crystal & symmetry & case & theory & result & observed \\
\hline
LiCuZr4Sb6 & I-42m & -3% uniaxial strain along [110] & PBEsol & volume 21.6 Å³ per atom & - \\
Pb$_3$CdSeTe$_3$ & Pmmm, No. 47 & -3.6% uniaxial strain along [010] & LDA & volume 28.5 Å³ per atom & - \\
ScZn$_2$Te$_3$H & P$\bar{6}$m2, No. 187 & - & PET-MAD-S 1.6 (machine-learned potential) & elastic constant C44 18.28 GPa & - \\
rocksalt SrO & Fm$\bar{3}$m, No. 225 & - & r2SCAN+D3(BJ) & bulk modulus 96 GPa & bulk modulus 89 GPa \\
rocksalt LaTe & Fm$\bar{3}$m, No. 225 & - & PBEsol & density 6.797 g/cm³; mean distance to the nearest neighbour 3.193 Å; lattice constant a 6.386 Å; mean distance from the La site to its 6 nearest neighbours 3.193 Å & density 6.68 g/cm³ (cubic, theoretical density), a = 6.42 Å (NaCl structure, X-ray powder diffraction) \\
Li$_3$PS$_4$ & I$\bar{4}$2m, No. 121 & +1% uniaxial strain along [110] & PBEsol & mean transverse strain -0.393 % & - \\
Li$_2$TaNbS$_6$ & R3, No. 146 & +2% biaxial strain in the (0001) plane, other dimensions held & PBE & computed band gap 0.96 eV & - \\
ZrNi$_6$Si$_6$ & P6/mmm, No. 191 & - & TPSS & density of states within about 0.4 eV of the Fermi level 0.561 states/eV per atom & - \\